Al<sub>2</sub>GeSe (Pmc2<sub>1</sub>) | r2SCAN+rVV10 | formation energy: -0.41 eV/atom
Al<sub>3</sub>ZnSiN<sub>5</sub> (Cm) | r2SCAN, of the electrons alone, at long wavelengths | birefringence: 0.025 | refractive index: 2.132
Ta<sub>3</sub>ScLa<sub>3</sub>AgO<sub>14</sub> (R-3m), temperature: 300 | Boltzmann equation in PET-MAD, on a structure that the potential relaxed and DFT didn't | share of the lattice thermal conductivity that is tunnelling between modes at 300 K by the Boltzmann equation in a learned potential: 25.68 % | share of the heat-carrying phonons' scattering that is by four-phonon collisions at 300 K by the Boltzmann equation in a learned potential: 11.9 % | free path beyond which half of the heat is carried at 300 K by the Boltzmann equation in a learned potential: 4.8 nm | lattice thermal conductivity along a at 300 K by the Boltzmann equation in a learned potential: 2.80 W/(m K) | lattice thermal conductivity along b at 300 K by the Boltzmann equation in a learned potential: 2.80 W/(m K) | lattice thermal conductivity along c at 300 K by the Boltzmann equation in a learned potential: 2.62 W/(m K)
Hf3Ni3AlGeAs (C2221) | r2SCAN | formation energy: -0.77 eV/atom
Pt<sub>2</sub>SiS<sub>6</sub> (Pnnm) | r2SCAN+rVV10 | magnetic moment: 0.00 μB/atom
Re<sub>2</sub>V<sub>2</sub>Ta (I4/mmm), ISPIN = 1 | r2SCAN | formation energy: -0.41 eV/atom
WTa<sub>6</sub> (Cmmm) | r2SCAN | formation energy: 0.07 eV/atom
Nb<sub>4</sub>Ti<sub>5</sub>Al<sub>2</sub>Li<sub>4</sub>O<sub>25</sub> (P1) | r2SCAN | density: 3.91 g/cm³ | energy above competing phases: 84 meV/atom | cohesive energy: 6.32 eV/atom
FeCoNi2 (F-43m) | r2SCAN | largest atomic moment: 3.00 μB | magnetisation: 1.61 T | size of the spin polarisation at Fermi level: 72 % | lead of parallel spins over the best other order: 129 meV per magnetic atom
zinc metaborate (I-4), temperature: 300, grain: 20, mass of: Zn, mass: 24.3 | Boltzmann equation in the hybrid HSE06, with Zn's mass set to 24.3 | mean lattice thermal conductivity in grains of 20 nm at 300 K by the Boltzmann equation in HSE06, with one element's mass changed: 9.75 W/(m K)
ordered Al<sub>2</sub>CSe<sub>0.5</sub>S<sub>0.5</sub> (I-4) | r2SCAN | shear modulus: 71 GPa | Young's modulus: 177 GPa
Ba4Zr3TiO12 (I4mm) | HSE06 | electronic permittivity: 4.45 | lowest optical vibration at Γ: -72 cm⁻¹ | highest vibration at Γ, with the longitudinal shift: 803 cm⁻¹
ZrBi<sub>2</sub>O<sub>4</sub>Cl<sub>2</sub> (I4/mmm) | r2SCAN | magnetic moment: 0.00 μB/atom
Hf<sub>3</sub>C<sub>2</sub>O (C2/m) | r2SCAN | phonon-limited resistivity at 300 K along the best direction in r2SCAN: 16.45 μΩ cm
CuIn2S4 (Fd-3m) | r2SCAN | bulk modulus: 79 GPa
Tl2In2GaPb5 (P4/mmm) | PBEsol | shear modulus: 9 GPa | Young's modulus: 25 GPa